{"compound": "methylated amorphous SiO2 with 2.8 Si-CH3/nm² and 1.4 OH/nm² (model of SiOCH)", "system": "H2O adsorbed on a full inhibitor layer of bis(dimethylamino)dimethylsilane (bound by SiMe2(NMe2)2 + H* → SiC4H12N* + C2H7N; 0.7 per nm²), 1.45 nm² cell", "method": "r²SCAN+rVV10", "remark": "this method missed its lab check on layers' densities and losses; one patch of a glass that a learned potential made; the slab may have a lower form", "molecular adsorption energy, E(surface + molecule) − E(surface) − E(molecule) [eV]": -0.34}